Computed values

OH-terminated amorphous SiO2 (4.1 OH nm⁻²), reaction O-[C4H12NSi]* + MoOCl4 → O-MoCl4(O[C4H12NSi])* at a full inhibitor layer of bis(dimethylamino)dimethylsilane (bound by SiMe2(NMe2)2 + H* → SiC4H12N* + C2H7N; 2.1 per nm²), less one molecule per cell,, 1.45 nm² cell, gas at 10 Pa | transition-state theory on rev-vdW-DF2//r2SCAN+rVV10 (remark: not checked against measurements; one patch of a glass that a learned potential made; the adsorbed precursor is ionized, so this holds only at about one per cell; the product can fall back, so it assumes a further step that takes 1 s; the reference layer relaxed to a lower form; the slab has a lower form; with estimated vibrations) | base-10 logarithm of the per-site net rate in s⁻¹ at 250 °C, assuming no competing reactions -15.6 | base-10 logarithm of the per-site net rate in s⁻¹ at 400 °C, assuming no competing reactions -14.3 | base-10 logarithm of the per-site net rate in s⁻¹ at 550 °C, assuming no competing reactions -14.0
amorphous WO3 with 4.1 OH/nm² (model of the native oxide on W), reaction [C4H9O3P]H* + MoCl5 → [C4H9O3P]MoCl4* + HCl at a full inhibitor layer of butylphosphonic acid (bound by BuPO3H2 + OH* → PC4H10O3* + H2O; 1.4 per nm²), 1.46 nm² cell, gas at 10 Pa | transition-state theory on optB88-vdW//r2SCAN+rVV10 (remark: not checked against measurements; a chelated product may be lower; no saddle was found; one patch of a glass that a learned potential made; the products lie above the transition state; with estimated vibrations) | base-10 logarithm of the per-site net rate in s⁻¹ at 250 °C, assuming no competing reactions -0.1 | base-10 logarithm of the per-site net rate in s⁻¹ at 400 °C, assuming no competing reactions 0.4 | base-10 logarithm of the per-site net rate in s⁻¹ at 550 °C, assuming no competing reactions 0.8
bare Ru(0001), reaction Hf(NMe2)4 → C8H23HfN4* + H* (by C-H scission; Hf(NMe2)4 = tetrakis(dimethylamido)hafnium) at a full inhibitor layer of ethanethiol (bound by EtSH → C2H5S* + ½ H2; 6.3 per nm²), 1.57 nm² cell, gas at 10 Pa | transition-state theory on optB88-vdW//r2SCAN+rVV10 (remark: not checked against measurements; a product has no bond to the surface, and might desorb; assumes that the H is carried off; with estimated vibrations) | base-10 logarithm of the per-site net rate in s⁻¹ at 150 °C, assuming no competing reactions -29.4 | base-10 logarithm of the per-site net rate in s⁻¹ at 250 °C, assuming no competing reactions -25.1 | base-10 logarithm of the per-site net rate in s⁻¹ at 350 °C, assuming no competing reactions -22.1
bare W(110) slab, reaction Mo(CO)6 → Mo(CO)5* + CO* at a full inhibitor layer of 1,3-dimethylimidazol-2-ylidene (bound by IMe → C5H7N2* + ½ H2; 3.4 per nm²), 1.48 nm² cell, gas at 10 Pa | transition-state theory on rev-vdW-DF2//r2SCAN+rVV10 (remark: not checked against measurements; from a constrained structure, not a true saddle; other bonds change too; the top may be a constrained point on the way into the layer; with estimated vibrations) | base-10 logarithm of the per-site net rate in s⁻¹ at 150 °C, assuming no competing reactions 2.8 | base-10 logarithm of the per-site net rate in s⁻¹ at 250 °C, assuming no competing reactions 2.1 | base-10 logarithm of the per-site net rate in s⁻¹ at 350 °C, assuming no competing reactions 1.7
amorphous Si3N4 with 4.3 NH2 and 4.3 NH per nm², reaction Ru(PhEt)(Et-chd) → Ru(PhEt)* + Et-chd (Ru(PhEt)(Et-chd) = (1-ethyl-1,4-cyclohexadiene)(ethylbenzene)ruthenium) at a full inhibitor layer of acetylacetone (enol) (bound by Hacac + NH2* → C5H7O2* + NH3; 3.4 per nm²), 1.16 nm² cell, gas at 10 Pa | transition-state theory on optB88-vdW//r2SCAN+rVV10 (remark: not checked against measurements; crowded by its periodic images; from a constrained structure, not a true saddle; its edge-sharing tetrahedra may be unusually reactive; one patch of a glass that a learned potential made; the final products' energy is unknown; the slab has a lower form; with estimated vibrations) | base-10 logarithm of the per-site net rate in s⁻¹ at 150 °C, assuming no competing reactions -53.8 | base-10 logarithm of the per-site net rate in s⁻¹ at 250 °C, assuming no competing reactions -43.4 | base-10 logarithm of the per-site net rate in s⁻¹ at 350 °C, assuming no competing reactions -36.3
OH-terminated amorphous Al2O3 (7.2 OH nm⁻²), reaction O-[C2H6ClSi]* + MoO2Cl2 → O-MoO2Cl* + [C2H6ClSi]Cl at a full inhibitor layer of dichlorodimethylsilane (bound by SiMe2Cl2 + H* → SiC2H6Cl* + HCl; 3.6 per nm²), 1.11 nm² cell, gas at 10 Pa | transition-state theory on optB88-vdW//r2SCAN+rVV10 (remark: not checked against measurements; one patch of a glass that a learned potential made; the slab has a lower form; with estimated vibrations) | base-10 logarithm of the per-site net rate in s⁻¹ at 250 °C, assuming no competing reactions -16.7 | base-10 logarithm of the per-site net rate in s⁻¹ at 400 °C, assuming no competing reactions -13.1 | base-10 logarithm of the per-site net rate in s⁻¹ at 550 °C, assuming no competing reactions -10.7
amorphous HfO2 with 6.7 OH per nm², reaction C3H9Si* + H2O → C3H10OSi + H* at a full inhibitor layer of methoxytrimethylsilane (bound by SiMe3(OMe) + H* → SiC3H9* + CH4O; 2.5 per nm²), 1.19 nm² cell, gas at 10 Pa | transition-state theory on optB88-vdW//r2SCAN+rVV10 (remark: r2SCAN+rVV10 missed its lab check on layers' densities and losses; one patch of a glass that a learned potential made; with estimated vibrations) | base-10 logarithm of the per-site net rate in s⁻¹ at 150 °C, assuming no competing reactions -13.9 | base-10 logarithm of the per-site net rate in s⁻¹ at 250 °C, assuming no competing reactions -11.2 | base-10 logarithm of the per-site net rate in s⁻¹ at 350 °C, assuming no competing reactions -9.3 | base-10 logarithm of the per-site net rate in s⁻¹ at 450 °C, assuming no competing reactions -7.9
bare TiN(100) surface, reaction Ru(dmbd)(CO)3 → Ru(dmbd)(CO)2* + CO* (Ru(dmbd)(CO)3 = tricarbonyl(2,3-dimethylbutadiene)ruthenium) at a full inhibitor layer of butanal (bound by butanal → C4H7O* + ½ H2; 5.6 per nm²), less one molecule per cell,, 1.78 nm² cell, gas at 10 Pa | transition-state theory on optB88-vdW//r2SCAN+rVV10 (remark: not checked against measurements; a higher saddle may lie on the way; a spectator ligand has slipped on or left its metal; a structure isn't fully relaxed; from a constrained structure, not a true saddle; its electronic state is in doubt; the product can fall back, so it assumes a further step that takes 1 s; with estimated vibrations) | base-10 logarithm of the per-site net rate in s⁻¹ at 150 °C, assuming no competing reactions -29.2 | base-10 logarithm of the per-site net rate in s⁻¹ at 250 °C, assuming no competing reactions -26.7 | base-10 logarithm of the per-site net rate in s⁻¹ at 350 °C, assuming no competing reactions -25.1
bare Cu(111) slab, reaction C2H3O2* + H2 → AcOH + H* at a full inhibitor layer of acetic acid (bound by AcOH → C2H3O2* + ½ H2; 6.7 per nm²), 1.48 nm² cell, gas at 10 Pa | transition-state theory on rev-vdW-DF2//r2SCAN+rVV10 (remark: r2SCAN+rVV10 missed its lab check on layers' densities and losses; a higher saddle may lie on the way; other bonds change too) | base-10 logarithm of the per-site net rate in s⁻¹ at 150 °C, assuming no competing reactions -6.5 | base-10 logarithm of the per-site net rate in s⁻¹ at 250 °C, assuming no competing reactions -4.8 | base-10 logarithm of the per-site net rate in s⁻¹ at 350 °C, assuming no competing reactions -3.6 | base-10 logarithm of the per-site net rate in s⁻¹ at 450 °C, assuming no competing reactions -2.8
bare Mo(110) slab, reaction Mo(PhEt)2 → C16H19Mo* + H* (by C-H scission; Mo(PhEt)2 = bis(ethylbenzene)molybdenum) at a full inhibitor layer of 3-hexyne (bound by hexyne → C6H9* + ½ H2; 3.3 per nm²), 1.54 nm² cell, gas at 10 Pa | transition-state theory on optB88-vdW//r2SCAN+rVV10 (remark: not checked against measurements; a structure isn't fully relaxed; assumes that the H is carried off; with estimated vibrations) | base-10 logarithm of the per-site net rate in s⁻¹ at 150 °C, assuming no competing reactions -13.9 | base-10 logarithm of the per-site net rate in s⁻¹ at 250 °C, assuming no competing reactions -11.6 | base-10 logarithm of the per-site net rate in s⁻¹ at 350 °C, assuming no competing reactions -10.1
AlN(0001) with a mixed 3:1 NH2:NH3 termination, one group on every top Al atom, reaction BuPO3H2 → PC4H10O3* + H* (BuPO3H2 = butylphosphonic acid), 1.00 nm² cell, gas at 10 Pa | transition-state theory on r2SCAN+rVV10 (remark: this method missed its lab check on sticking probabilities; no saddle was found; the polar slab has an unscreened field; the product can fall back, so it assumes a further step that takes 1 s) | base-10 logarithm of the per-site net rate in s⁻¹ at 150 °C, assuming no competing reactions 1.9 | base-10 logarithm of the per-site net rate in s⁻¹ at 250 °C, assuming no competing reactions -1.5 | base-10 logarithm of the per-site net rate in s⁻¹ at 350 °C, assuming no competing reactions -3.8 | base-10 logarithm of the per-site net rate in s⁻¹ at 450 °C, assuming no competing reactions -5.4
Si(100)-(2×1) with two H per dimer, one on each dimer atom, reaction Hf(MeCp)2Me(OMe) → Hf(MeCp)2(OMe)* + Me* (opening one of the surface's Si-Si bonds; Hf(MeCp)2Me(OMe) = methoxo(methyl)bis(methylcyclopentadienyl)hafnium), 1.18 nm² cell, gas at 10 Pa | transition-state theory on ωB97M-V//r2SCAN+rVV10 (remark: r2SCAN+rVV10 missed its lab check on sticking probabilities; from a constrained structure, not a true saddle; the product can fall back, so it assumes a further step that takes 1 s; with estimated vibrations) | base-10 logarithm of the per-site net rate in s⁻¹ at 150 °C, assuming no competing reactions -10.8 | base-10 logarithm of the per-site net rate in s⁻¹ at 250 °C, assuming no competing reactions -9.1 | base-10 logarithm of the per-site net rate in s⁻¹ at 350 °C, assuming no competing reactions -8.3 | base-10 logarithm of the per-site net rate in s⁻¹ at 450 °C, assuming no competing reactions -9.0